[r²SCAN+rVV10] wurtzite AlN with O on 6.25% of the anion sites and compensating vacancies on 2.08% of the cation sites, stress-free, Al47N45O3 cell, uniform polarization reversal through the layered hexagonal structure: spontaneous polarization (half the charge switched along c) = 130.8 μC/cm², mean travel of the anions relative to the cations = 1.168 Å, effective charge of an anion over its travel = -2.89 e
[DFT (r2SCAN)] wurtzite AlN alloyed with Y at 4.17% of the cation sites, stress-free, one quasi-random Al46Y2N48 cell, uniform polarization reversal through the layered hexagonal structure: spontaneous polarization (half the charge switched along c) = 131.3 μC/cm²